TPSSh run on trigonal Sn2Zr2S5Se3 [P3m1], P = 8 GPa finished: calculated band gap = 0.62 eV
DFT-HSE06 run on Mg2PbHg4Se7 [R3m] finished: calculated band gap = 0.69 eV
DFT-r2SCAN run on chalcopyrite AgGaS2 [I-42d] (remark: doubtful: two programs disagree under PBEsol) finished: calculated band gap = 1.54 eV; vs experiment: band gap 2.68 eV (chalcopyrite)
rev-vdW-DF2 run on monoclinic TlH2N [P2_1/m], ε_biax = +1.5% in the (001) plane, all other strains zero (remark: doubtful: a control may not isolate what it is meant to, or may not be quite as described) finished: calculated band gap = 0.78 eV
r2SCAN+rVV10 run on trigonal TaHf2S2Se4 [P3m1], under uniaxial strain of +1.6% in the [0001] direction, other dimensions fixed finished: calculated band gap = 0.00 eV
DFT-HSE06 run on monoclinic AgCr3Se8 [C2/m] finished: calculated band gap = 0.00 eV
HSE06+D3(BJ) run on monoclinic C28H14O6 [P2_1/c] finished: calculated band gap = 1.15 eV
HSE06+D3 run on C6H3F3 [C2/c], at 3 GPa finished: calculated band gap = 5.41 eV